compound  system  method  remark  result
hydroxylated (001) surface of monoclinic HfO₂ with 7.6 bridging OH groups per nm²  band of the O-H stretch of hydrogen-bonded OH bonded to two Hf (the lower in wavenumber of 2 such; one mode per cell) at the reacting site after the step O-H* + (O)2HfCl2* → (O)3HfCl* + HCl (earlier: HfCl4 binds at O-H and loses Cl as HCl, then the grafted group loses Cl as HCl to another O-H; one surface proton had also moved), supercell cross-section 1.1 nm²  r²SCAN+rVV10  such values missed their lab check in r2SCAN+rVV10; the product may have lower forms  harmonic vibrational frequency 2902 cm⁻¹; ν̃_harm with H replaced by ²H 2118 cm⁻¹
gallium arsenide (GaAs)  sulfur–carbon defect pair (S_{As}–C_{As}), charge 0, Cs symmetry, local vibrational mode: the 2nd highest of 3  DFT-r2SCAN  -  fraction of the mode's kinetic energy localized on the defect's C atom 0.94; kinetic energy fraction of the mode localized on the larger contributor of the 2 Ga neighbors at 2.06 Å from the defect C 0.03; mode KE fraction on one Ga at 2.06 Å from defect C (lower of 2 values) 0.03; tilt of the defect C atom's oscillation direction away from ⟨110⟩ 0 °